## CN* → C* + N* on Co/Si-terminated CoSi2(110)
rev-vdW-DF2 results
carbon-nitrogen distance in the activated complex (bond being broken): 2.11 angstrom
imaginary frequency of the transition state (magnitude, rigid slab): 258 cm⁻¹
net adsorbate charge at the transition state from Bader analysis: -3.24 e
zero-point energy correction to the forward activation energy: -0.03 eV

## H-decorated O vacancy near the interface of amorphous Hf0.5Zr0.5O2 on amorphous SiO2, at a depth of 0.3 Å in amorphous Hf0.5Zr0.5O2 from interface 1
HSE06 results
remark: one site in one model; a metastable level; this method missed its lab check
Fermi level above the amorphous Hf0.5Zr0.5O2 VBM at which charge states +1 and 0 have equal formation energy: 4.59 eV